r2SCAN+rVV10 gives a free-standing (110) film of 10 cation layers cut from zinc blende (F-43m) ZnO (indexed on a 4.5 × 4.5 × 4.5 Å cell, 2×2 cell, with 6 H2O taken up on each face per 58 Å² cell) (remark: not checked against measurements) an average metal–OH bond length of surface μ_1-OH of 1.93 Å, an avg. OH Bader charge (at the surface, bound to 1 cation) of -0.69 e, an average bond length of surface OH bridging 2 metal atoms of 2.10 Å, a ⟨q_Bader⟩ of μ_2-OH at the surface of -0.68 e, an average bond length of surface OH bridging 3 metal atoms of 2.04 Å and a ⟨q_Bader⟩ of μ_3-OH at the surface of -0.65 e.